HSE06-D3(BJ)//r2SCAN+rVV10 with a ωB97M-V cluster correction run on α-cristobalite SiO2(101) with 4.9 single silanols per nm², reaction O-H* + TiF4 → O-TiF3* + HF (first ligand exchange), 1.63 nm² cell (remark: r2SCAN+rVV10 missed its lab check on barriers) finished: barrier height ΔE‡ referenced to the adsorbed reactant state = 0.90 eV, transition state energy E_TS referenced to the non-interacting reactants = -0.20 eV, activation barrier for the reverse reaction, starting from the adsorbed products = 0.63 eV, overall barrier for reaction and desorption, taken as the largest uphill energy difference from any earlier to any later state = 0.93 eV
rev-vdW-DF2//r2SCAN+rVV10 run on otherwise clean Si(001)-2×1 at ε∥ = −3.0%, reaction BH2* → BH* + H* (decomposition of an adsorbed fragment; the group's H moves to a surface Si atom that is three or more bonds from its site, and its B atom bonds to a surface Si atom that is two bonds from its site) at the two atoms of one dimer (Si-BH2 and Si-H), surface cell area 2.22 nm² (remark: r2SCAN+rVV10 missed its lab check on barriers; a state with two lone dangling bonds may have a lower, spin-polarized form; the surface rearranged as it relaxed) finished: ΔE‡ = 1.65 eV, reverse barrier height E_b,rev = 1.79 eV